Simulation summary

Formula & Symmetry & System & Theory & Result \\
\hline
SnGeC5Si & I-4 & - & DFT (PBEsol) & onset of the high-absorption region (α ≥ 10/μm) 3.138 eV; reflectivity at 589 nm 28.74 %; RI at 589 nm 3.304; extinction coefficient at 589 nm 0.152; RI at 193 nm 3.119; extinction coefficient at 193 nm 2.552 \\
In$_{2}$SSe$_{2}$ & - & Te substitutional on Se (Te$_{Se}$) (site 1 of 2) in a sheet, 1 in 8 & hybrid DFT (HSE06) & electron affinity (EA) 4.3 eV \\
SnZn$_{4}$Sc$_{3}$Si & P$\bar{6}$ & - & rMS-RPBEl & mean density of states in a window of roughly ±0.4 eV centred on E$_{F}$ 0.393 states/eV per atom \\
Rh$_{3}$Si & I4/mcm & - & hybrid DFT (HSE06) & mean density of states in a window of roughly ±0.4 eV centred on E$_{F}$ 0.563 states/eV per atom \\
PbCa$_{4}$Te$_{5}$ & I4/mmm & - & vdW-DF2 & hole effective mass (harmonic mean over directions) 0.181 m_0 \\
Ti$_{2}$CaO$_{4}$ & Cmcm & Fe substitutional on Ca (Fe$_{Ca}$), 1 in 6 & hybrid DFT (HSE06) & net spin magnetic moment per cell 4 μ_B; largest single-site spin moment (m$_{max}$) 3.538 μ_B \\
Nb$_{3}$Ti$_{4}$ & I4/mmm & (101) face, 9.7 Å film & OFR2 & work function φ 3.6 eV \\
NiFeTi$_{4}$ & P4/mmm & (101) face, 11.3 Å film & r²SCAN+rVV10 & γ$_{surf}$ 2.7 J/m2 \\